Calculated properties

- NaTlAg2Te2 in P-3m1: TM hole conductivity effective mass (directional harmonic mean) 0.840 m_0
- CdAl4As4S in R3m: r²SCAN hole conductivity effective mass (directional harmonic mean) 0.328 m_0, Hill-averaged shear modulus GH 38.10 GPa, aggregate Young's modulus Y (VRH) 97.29 GPa, elastic modulus C11 131.0 GPa, elastic modulus C12 45.51 GPa